AgCaF4Na (Imma)
functional: DFT (r2SCAN)
mh* along c: 9.7 m₀
hole effective mass along the a axis: 11 m₀
m*h,b: 19 m₀

C9H12CuN2O7 (P-1)
functional: r2SCAN+rVV10
effective hole mass along a direction 8 degrees from the crystallographic b axis: 24 m₀

FeMg3O4 (P21/m)
functional: r2SCAN+U
m*h,b: 1.7 m₀

Cs2DyErSe4 (P-3m1)
functional: r2SCAN+rVV10
in-plane (ab) hole effective mass: 0.60 m₀

LiAlSi2O6 (P21/c)
functional: DFT (r2SCAN)
hole effective mass mh* at 6° from the (001) normal: 3.1 m₀
m*h,b: 6.0 m₀
effective hole mass along a direction 6° from the a axis: 21 m₀

NaAcOSe (P4/nmm)
functional: DFT (r2SCAN)
in-plane (ab) hole effective mass: 0.89 m₀
mh* along c: 2.5 m₀

C16H13N3O5 (P21)
functional: r2SCAN+rVV10
hole effective mass along the a axis: 1.6 m₀

PmS6Sb2Tl3 (C2/m)
functional: r2SCAN+rVV10
effective hole mass along a direction 15° from the a axis: 0.56 m₀
hole effective mass mh* at 15° from the (001) normal: 1.4 m₀
m*h,b: 2.0 m₀

LaRb2S4Sc (P2/m)
functional: r2SCAN+rVV10
effective hole mass along a direction 5° from the a axis: 0.50 m₀
m*h,b: 1.1 m₀
hole effective mass mh* at 5° from the (001) normal: 4.3 m₀

Fe2GeO5 (P-1)
functional: r2SCAN+U
hole effective mass along the a axis: 0.81 m₀
hole effective mass at 11° from [011]: 12 m₀
hole effective mass at 9° from [01−1]: 22 m₀

BiO10V5 (P1)
functional: r2SCAN+U
hole effective mass at 12° from [111]: 2.9 m₀
hole effective mass at 7° from [01−1]: 4.0 m₀
hole effective mass at 6° from [1−1−1]: 5.4 m₀

F8Rb3Tl3Zn (R-3m)
functional: DFT (r2SCAN)
in-plane (ab) hole effective mass: 16 m₀
mh* along c: 23 m₀